Calculated properties

C on Si's site near the interface of nitrided SiO2 on the polar faces of 4H-SiC (0.7 Å into the 4H-SiC from interface 1, the Si face, (0001), of 4H-SiC against nitrided SiO2, at a site bonded to 3 C + 1 N) was studied in DFT (r2SCAN) (remark: one site in one model; a metastable level in HSE06; the same calculation in HSE06 missed its lab check), where its (0/-1) charge transition level above the VBM of 4H-SiC equals 2.46 eV.